Simulation summary

formula, case, theory, remark, molecular ΔE_ads (negative for binding) [eV]
"dried a-SiO2 with strained, exposed Si sites and 1.4 free OH/nm²", "MoOCl4 adsorbed, simulation cell cross-section 1.45 nm²", HSE06-D3(BJ)//r²SCAN+rVV10, not checked against measurements; one patch of a glass that a learned potential made; the slab has a lower form, -0.92